| Crystal | Symmetry | Case | lab value | Functional | Result |
|---|---|---|---|---|---|
| Ag₂BeGeTe₄ | I-4, #82 | - | - | r2SCAN+rVV10 | crystallographic density Dx 5.94 g/cm^3; energy above the lowest-energy combination of other phases 1 meV atom⁻¹; cohesive energy per atom 3.20 eV per atom |
| BiSc₃Te₂ | P-3m1, #164 | - | - | r2SCAN+rVV10 | crystallographic density Dx 6.45 g/cm^3; energy above the lowest-energy combination of other phases 54 meV atom⁻¹; cohesive energy per atom 4.52 eV per atom; DOS at the Fermi level 0.60 per eV per atom |
| WC-type SeZr | - | - | - | DFT (PBEsol) | crystallographic density Dx 7.28 g/cm^3; energy above the lowest-energy combination of other phases -149 meV atom⁻¹; DOS at the Fermi level 0.09 per eV per atom |
| orthorhombic Ge₅Y₃ | - | - | - | DFT (r2SCAN) | crystallographic density Dx 6.08 g/cm^3; energy above the lowest-energy combination of other phases 0 meV atom⁻¹; cohesive energy per atom 4.74 eV per atom; DOS at the Fermi level 0.35 per eV per atom |
| InPbBi | Pnma | - | - | r2SCAN+rVV10 | crystallographic density Dx 9.66 g/cm^3; energy above the lowest-energy combination of other phases 59 meV atom⁻¹; cohesive energy per atom 2.73 eV per atom; DOS at the Fermi level 0.49 per eV per atom |
| CuPtSr₂ | P2₁/m, #11 | - | - | DFT (r2SCAN) | crystallographic density Dx 6.65 g/cm^3; energy above the lowest-energy combination of other phases 2 meV atom⁻¹; cohesive energy per atom 3.83 eV per atom; DOS at the Fermi level 0.36 per eV per atom |
| CaHfO₃ | R3c, #161 | - | - | DFT (r2SCAN) | crystallographic density Dx 6.81 g/cm^3; energy above the lowest-energy combination of other phases 16 meV atom⁻¹; cohesive energy per atom 7.03 eV per atom |
| La2InO2 | I4/mmm | - | - | DFT (r2SCAN) | crystallographic density Dx 5.93 g/cm^3; energy above the lowest-energy combination of other phases 20 meV atom⁻¹; cohesive energy per atom 5.85 eV per atom |
| orthorhombic MnNaO₂ | - | - | density = 4.2 g/cm³ (β) | r2SCAN+U | crystallographic density Dx 4.23 g/cm^3; energy above the lowest-energy combination of other phases -65 meV atom⁻¹ |
| CeFO₄V | Pnma, #62 | - | - | r2SCAN+U | crystallographic density Dx 4.36 g/cm^3; energy above the lowest-energy combination of other phases -16 meV atom⁻¹ |
| brownmillerite-type Fe₂O₅Sr₂ | Ima2, #46 | - | - | r2SCAN+U+rVV10 | crystallographic density Dx 5.03 g/cm^3; energy above the lowest-energy combination of other phases -17 meV atom⁻¹ |
| AlGa₂N₃ | Cmc2₁, #36 | - | - | DFT (r2SCAN) | crystallographic density Dx 5.22 g/cm^3; energy above the lowest-energy combination of other phases 1 meV atom⁻¹; cohesive energy per atom 4.92 eV per atom |
| C₂NO₂Y₆ | C2/m, #12 | - | - | hybrid DFT (HSE06) | crystallographic density Dx 5.48 g/cm^3; energy above the lowest-energy combination of other phases 13 meV atom⁻¹ |
| rock-salt LaO | Fm-3m | - | - | r2SCAN+rVV10 | crystallographic density Dx 7.62 g/cm^3; energy above the lowest-energy combination of other phases -15 meV atom⁻¹; cohesive energy per atom 6.67 eV per atom; DOS at the Fermi level 0.51 per eV per atom |
| Ag3AsSe4 | Pmn21 | no spin | - | r2SCAN+rVV10 | crystallographic density Dx 6.02 g/cm^3; cohesive energy per atom 3.00 eV per atom |
| AsLa₃S₆ | Cmc2₁, #36 | - | - | r2SCAN+rVV10 | crystallographic density Dx 4.20 g/cm^3; energy above the lowest-energy combination of other phases 69 meV atom⁻¹; cohesive energy per atom 5.32 eV per atom |
| NiO₈Ta₂Zn₂ | C2/c, #15 | - | - | r2SCAN+U | crystallographic density Dx 7.83 g/cm^3; energy above the lowest-energy combination of other phases 9 meV atom⁻¹ |
| Rb2AgTaS4 | Fddd | - | - | r2SCAN+rVV10 | crystallographic density Dx 4.21 g/cm^3; energy above the lowest-energy combination of other phases -10 meV atom⁻¹; cohesive energy per atom 4.39 eV per atom |
| B₂Cr₅Si | I4/mcm, #140 | - | - | DFT (PBEsol) | crystallographic density Dx 6.54 g/cm^3; energy above the lowest-energy combination of other phases 58 meV atom⁻¹; DOS at the Fermi level 0.98 per eV per atom |
| 3R-CuInO₂ | - | - | - | DFT (r2SCAN) | crystallographic density Dx 6.39 g/cm^3; energy above the lowest-energy combination of other phases 21 meV atom⁻¹; cohesive energy per atom 4.32 eV per atom |
| Nb₅Sn | Cmmm, #65 | - | - | DFT (r2SCAN) | crystallographic density Dx 8.72 g/cm^3; energy above the lowest-energy combination of other phases 28 meV atom⁻¹; cohesive energy per atom 6.03 eV per atom; DOS at the Fermi level 0.82 per eV per atom |
| CuGa5Te8 | P-42m | - | - | DFT (r2SCAN) | crystallographic density Dx 5.59 g/cm^3; energy above the lowest-energy combination of other phases 7 meV atom⁻¹; cohesive energy per atom 2.97 eV per atom |
| GeRhTa | Pnma, #62 | - | - | r2SCAN+rVV10 | crystallographic density Dx 13.06 g/cm^3; energy above the lowest-energy combination of other phases -76 meV atom⁻¹; cohesive energy per atom 6.68 eV per atom; DOS at the Fermi level 0.17 per eV per atom |
| Hf2Pd | I4/mmm | - | - | DFT (r2SCAN) | crystallographic density Dx 13.32 g/cm^3; energy above the lowest-energy combination of other phases -48 meV atom⁻¹; DOS at the Fermi level 0.58 per eV per atom |